Simulation summary

crystal & space group & system & functional & remark & result \\
\hline
Mg3CdTe4 & P-43m & Cr on Cd's site, an ordered alloy & DD-RSH-CAM & this method missed its lab check on levels & ZPL for capture of a valence-band hole (initial charge state -1) 2.51 eV; relaxation energy E$_{rel}$ (hole capture, initial charge -1) 0.21 eV; mean energy of the phonons coupled to hole capture by a centre of charge -1 30 meV; lower limit of the Huang-Rhys parameter for hole capture at q = -1 7.2; classical hole capture barrier from the configuration coordinate diagram (initial charge -1) 6.21 eV; E$_{em}$ (radiative h⁺ capture, initial charge -1) 2.30 eV \\
β-Ga$_{2}$O$_{3}$ & - & Li–S defect pair ($\mathrm{Li_{Ga}}$–$\mathrm{S_{O}}$), lowest-energy configuration for each charge state & HSE06 & not checked against measurements & trace of the relaxation volume tensor for q = -2, E$_{F}$ at the VBM 10.7 Å^3; ΔV$_{rel}$ (q = -2, E$_{F}$ = E$_{C}$) -4.1 Å^3; formation energy shift per percent of tensile biaxial (001) strain, q = -2, at E$_{F}$ = E$_{V}$ -117 meV/%; dE^f/dε under [100] uniaxial tension, charge state -2, E$_{F}$ = E$_{V}$ -1 meV/% \\
GaP & - & interstitial Al, q = +1, defect density 1×10²⁰ cm⁻³, without phonon-carrier scattering & PBEsol (partly with r²SCAN force constants) + T-matrix and Boltzmann transport & the same calculation in r2SCAN missed its lab check on dopants that give free carriers; the defect's scattering is probably a little low; may not be converged in the phonon mesh & lattice thermal conductivity at 300 K with defect scattering from force-constant changes only (defect mass neglected) 32.8 W/mK \\
clean W(110) & - & C atom (bonded to 3 H and C; one of 3 alike) of intact adsorbed GaEt3, adsorbed at a surface density of 0.88 × 10¹⁴ per cm² & r²SCAN ΔSCF on r²SCAN+rVV10 geometries & not checked against measurements; at best metastable, as a reacted form is lower & ΔBE (C 1s, adsorbate-free surface WF added) vs. C bonded to 3 H and C in TEGa gas -0.88 eV; initial-state part of the C 1s shift (relative to C bonded to 3 H and C in gaseous GaEt3, after adding the adsorbate-free surface's work function) 1.27 eV; final-state (screening) part of the C 1s shift (relative to C bonded to 3 H and C in gaseous GaEt3, after adding the adsorbate-free surface's work function) -2.15 eV \\
C replacing Hf near the interface of an amorphous HfO$_{2}$ layer on amorphous InGaZn$_{4}$O$_{7}$ & - & z = 1.2 Å into a-HfO$_{2}$ (z = 0 at interface 1), bonding neighbors: 5 O & HSE06 & one site in one model & spin-only total magnetic moment of the supercell, charge state +2 0.00 Bohr magnetons; shortest interatomic distance from the C atom to a bonded neighbour, O, charge state +2 1.255 Å; IAO charge of the C atom, charge state +2 0.75 e \\
MoO2(acac)2 adsorbed on Mo(321) precovered with 9.0 NH per nm² & - & 1.67 nm² cell, acac: acetylacetonate & r²SCAN+rVV10//rev-vdW-DF2 & the same calculation in rev-vdW-DF2 missed its lab check on clean surfaces; the layer rearranges into a higher form than its reference, and a lower one may exist; an adsorbed state may be short-lived; the search may have missed a lower arrangement of the layer; it binds differently on the clean surface & shift in adsorption energy vs. the clean surface (positive if weaker) 3.60 eV \\
amorphous In-Zn mixed oxide with a molar In-to-Zn ratio of 1:3 & - & O atom (bonded to 1 In and 3 Zn; to 1 In and 4 Zn without the defect; 1.76 Å from the defect) at interstitial H (charge -1; as a hydroxyl; nearest metals Zn at 2.3 Å, Zn at 2.4 Å, Zn at 2.5 Å, Zn at 2.5 Å and Zn at 2.5 Å) & r²SCAN & not checked against measurements; a learned potential made the glass; it may ionize in a larger cell; metals trap two of the electrons, and in HSE06 such forms are almost never as stable as charge +1; without the cell's charged background, about 0.2 eV higher per unit of positive charge; with the core hole its sign may differ & initial-state ΔBE(O 1s) vs. the O mean in the defect-free film 0.17 eV; initial-state chemical shift of the O 1s XPS binding energy from the same atom's defect-free value 0.03 eV \\
wurtzite InN & P63mc & Si on N's site & HSE06 & an unsure finite-size correction; this method missed its lab check & (3+/4+) charge transition level above the VBM 0.63 eV; (3+/4+) charge transition level below the CBM 0.05 eV \\
hydroxylated (0001) slab of hexagonal La$_{2}$O$_{3}$ bearing 10.0 OH per square nanometer of surface & - & reaction OH* + tBuOH → OtBu* + H2O (surface group's replacement), surface cell area 1.20 nm² & r²SCAN+rVV10 & not checked against measurements; no saddle was found; the barrier may be largely the molecule's release from another site; the product isn't quite the equation's & E$_{a}$ from the adsorbed state 1.19 eV \\
MgF$_{2}$ & P4$_{2}$/mnm & rutile type, tensile loading in the [110] direction, transverse and shear stresses relaxed & r²SCAN & - & minimum eigenvalue of the acoustic tensor at 7.5% tensile strain 22.0 GPa \\
GaAlSb2 & P-4m2 & Pt on Ga's site, an ordered alloy, with the pure elements as reservoirs & HSE06 & a lower state may be missing; a hybrid suits this metal reservoir poorly; not checked against measurements & E$_{f}$(q = +1, E$_{F}$ = E$_{VBM}$) 1.26 eV; E$_{f}$(q = 0, E$_{F}$ = E$_{VBM}$) 1.38 eV \\
clean GaAs(001)-(2×4)β2 & - & reaction AsH2C(CH3)3(g) → AsHC(CH3)3* + H* (dissociative adsorption) at the two atoms of one dimer (bare As and bare As), first-layer dimer, supercell area 2.55 nm² & RPBE//r²SCAN+rVV10 & not checked against measurements; the adsorbed state is at another site & energy of adsorption before reaction, with negative values for bound states -0.10 eV \\